r²SCAN gives Sr₂Pt₃ (space group Cmce, orthorhombic) a Sr 4d partial density of states at the Fermi level per eV per Sr atom of 0.16 and a Pt 5d partial density of states at the Fermi level per eV per Pt atom of 0.20.

r²SCAN gives Sc4NiIr2Zn (space group R-3m) a Sc 3d partial density of states at the Fermi level per eV per Sc atom of 0.46, a Ni 3d partial density of states at the Fermi level per eV per Ni atom of 0.71, an Ir 5d partial density of states at the Fermi level per eV per Ir atom of 0.37 and a Zn 3d partial density of states at the Fermi level per eV per Zn atom of 0.010.

r²SCAN predicts that Sc₁₂Co₆Al (space group Im3̄, cubic) has a Sc 3d partial density of states at the Fermi level per eV per Sc atom of 0.63, a Co 3d partial density of states at the Fermi level per eV per Co atom of 0.51 and an Al 3p partial density of states at the Fermi level per eV per Al atom of 0.33.

r²SCAN predicts that LaCoGe3 (space group Cmmm) has a La 5d partial density of states at the Fermi level per eV per La atom of 0.48, a La 4f partial density of states at the Fermi level per eV per La atom of 0.065, a Co 3d partial density of states at the Fermi level per eV per Co atom of 1.01, a Ge 4s partial density of states at the Fermi level per eV per Ge atom of 0.022 and a Ge 4p partial density of states at the Fermi level per eV per Ge atom of 0.22.

r²SCAN predicts that LaYNiCu (space group Amm2, orthorhombic) has a La 5d partial density of states at the Fermi level per eV per La atom of 1.09, a La 4f partial density of states at the Fermi level per eV per La atom of 0.13, an Y 4d partial density of states at the Fermi level per eV per Y atom of 1.17, a Ni 3d partial density of states at the Fermi level per eV per Ni atom of 0.29 and a Cu 3d partial density of states at the Fermi level per eV per Cu atom of 0.089.

r²SCAN+U+rVV10 predicts that HgVBr₃ (space group P1̄, triclinic) has a Hg 5d partial density of states at the Fermi level per eV per Hg atom of 0.001, a V 3d partial density of states at the Fermi level per eV per V atom of 0.85 and a Br 4p partial density of states at the Fermi level per eV per Br atom of 0.058.

r²SCAN gives Zr₄SnC₂P (space group P6̄m2, hexagonal) a Zr 4d partial density of states at the Fermi level per eV per Zr atom of 0.45, a Sn 5s partial density of states at the Fermi level per eV per Sn atom of 0.009, a Sn 5p partial density of states at the Fermi level per eV per Sn atom of 0.087, a C 2p partial density of states at the Fermi level per eV per C atom of 0.032 and a P 3p partial density of states at the Fermi level per eV per P atom of 0.054.

r²SCAN gives Zr₂V₂Ru (space group I4/mmm, tetragonal) a Zr 4d partial density of states at the Fermi level per eV per Zr atom of 0.52, a V 3d partial density of states at the Fermi level per eV per V atom of 0.71 and a Ru 4d partial density of states at the Fermi level per eV per Ru atom of 0.37.

r²SCAN predicts that NbNiRhIr (space group Pmmm, orthorhombic) has a Nb 4d partial density of states at the Fermi level per eV per Nb atom of 0.18, a Ni 3d partial density of states at the Fermi level per eV per Ni atom of 0.48, a Rh 4d partial density of states at the Fermi level per eV per Rh atom of 0.38 and an Ir 5d partial density of states at the Fermi level per eV per Ir atom of 0.36.

r²SCAN predicts that Li₂BaAl₂Ge₂ (space group R3̄m, rhombohedral) has a Ba 5d partial density of states at the Fermi level per eV per Ba atom of 0.35, an Al 3p partial density of states at the Fermi level per eV per Al atom of 0.065, a Ge 4s partial density of states at the Fermi level per eV per Ge atom of 0.023 and a Ge 4p partial density of states at the Fermi level per eV per Ge atom of 0.12.

r²SCAN predicts that Ti₆Co₅Zn (space group Immm, orthorhombic) has a Ti 3d partial density of states at the Fermi level per eV per Ti atom of 0.86, a Co 3d partial density of states at the Fermi level per eV per Co atom of 0.20 and a Zn 3d partial density of states at the Fermi level per eV per Zn atom of 0.018.

r²SCAN predicts that CaScMg (space group P4/nmm) has a Ca 3d partial density of states at the Fermi level per eV per Ca atom of 0.48 and a Sc 3d partial density of states at the Fermi level per eV per Sc atom of 0.78.

r²SCAN predicts that BaAu10Bi (space group Pmmm) has a Ba 5d partial density of states at the Fermi level per eV per Ba atom of 0.33, an Au 5d partial density of states at the Fermi level per eV per Au atom of 0.079, a Bi 6s partial density of states at the Fermi level per eV per Bi atom of 0.009 and a Bi 6p partial density of states at the Fermi level per eV per Bi atom of 1.27.

r²SCAN predicts that CaFeRhC2 (space group I-4m2) has a Ca 3d partial density of states at the Fermi level per eV per Ca atom of 0.14, a Fe 3d partial density of states at the Fermi level per eV per Fe atom of 0.60, a Rh 4d partial density of states at the Fermi level per eV per Rh atom of 0.20 and a C 2p partial density of states at the Fermi level per eV per C atom of 0.18.

r²SCAN gives Ba₂Pd₄As₃P (space group P4̄m2, tetragonal) a Ba 5d partial density of states at the Fermi level per eV per Ba atom of 0.42, a Pd 4d partial density of states at the Fermi level per eV per Pd atom of 0.44, an As 4s partial density of states at the Fermi level per eV per As atom of 0.037, an As 4p partial density of states at the Fermi level per eV per As atom of 0.69 and a P 3p partial density of states at the Fermi level per eV per P atom of 0.41.

r²SCAN gives La₂Ni₁₅Rh₂ (space group R3̄m, rhombohedral) a La 5d partial density of states at the Fermi level per eV per La atom of 0.26, a La 4f partial density of states at the Fermi level per eV per La atom of 0.047, a Ni 3d partial density of states at the Fermi level per eV per Ni atom of 0.89 and a Rh 4d partial density of states at the Fermi level per eV per Rh atom of 1.23.